Computed values

Ti5Ni6Al (Immm)
functional: DFT-LDA
electronic DOS in a window of about ±0.4 eV centered on the Fermi energy: 1.109 states/eV per atom

Ru4Zn2SnGe (P4/mmm), neutral Zn vacancy (14-fold site), 32-atom cell
functional: r²SCAN+SOC
electronic DOS in a window of about ±0.4 eV centered on the Fermi energy: 0.968 states/eV per atom